Calculated properties

* Hf3ZnAl3Si2 (space group P-62m): r2SCAN meta-GGA phonon-limited in-plane resistivity ρab at 300 K 64.11 micro-ohm cm, c-axis electron-phonon resistivity at 300 K 107.4 micro-ohm cm, electron-phonon coupling constant λ 0.661, conduction-electron mean free path at 300 K 3.317 nm
* CaTaIr2Al (space group I-4m2), on the lattice of CaZrIr2Al: r2SCAN meta-GGA phonon-limited in-plane resistivity ρab at 300 K 48.69 micro-ohm cm, c-axis electron-phonon resistivity at 300 K 41.54 micro-ohm cm, electron-phonon coupling constant λ 0.505, conduction-electron mean free path at 300 K 3.716 nm
* MgTi2Rh3 (space group P4/mmm): r2SCAN meta-GGA phonon-limited in-plane resistivity ρab at 300 K 40.20 micro-ohm cm, c-axis electron-phonon resistivity at 300 K 141.8 micro-ohm cm, electron-phonon coupling constant λ 0.764, conduction-electron mean free path at 300 K 5.674 nm
* ZrNbCN (space group P4/mmm, #123): DFT (PBEsol) phonon-limited in-plane resistivity ρab at 300 K 17.52 micro-ohm cm, c-axis electron-phonon resistivity at 300 K 17.63 micro-ohm cm, electron-phonon coupling constant λ 0.772, conduction-electron mean free path at 300 K 4.500 nm
* Ca2MgGa3 (space group R-3m, #166), lattice parameters set to Ca2MgAl3 values: r2SCAN meta-GGA phonon-limited in-plane resistivity ρab at 300 K 15.87 micro-ohm cm, c-axis electron-phonon resistivity at 300 K 27.45 micro-ohm cm, electron-phonon coupling constant λ 0.616, conduction-electron mean free path at 300 K 6.323 nm
* W2MoAl (space group P42/mmc, #131): r2SCAN meta-GGA phonon-limited in-plane resistivity ρab at 300 K 23.12 micro-ohm cm, c-axis electron-phonon resistivity at 300 K 17.64 micro-ohm cm, electron-phonon coupling constant λ 0.380, conduction-electron mean free path at 300 K 6.715 nm
* RuPt3 (space group I4/mmm, #139), lattice parameters set to RuIr3 values: r2SCAN meta-GGA phonon-limited in-plane resistivity ρab at 300 K 6.706 micro-ohm cm, c-axis electron-phonon resistivity at 300 K 13.85 micro-ohm cm, electron-phonon coupling constant λ 0.311, conduction-electron mean free path at 300 K 7.875 nm
* CuInSb (space group P4/nmm, #129), lattice parameters set to AuInSb values: DFT (PBEsol) phonon-limited in-plane resistivity ρab at 300 K 15.15 micro-ohm cm, c-axis electron-phonon resistivity at 300 K 21.32 micro-ohm cm, electron-phonon coupling constant λ 0.683, conduction-electron mean free path at 300 K 6.936 nm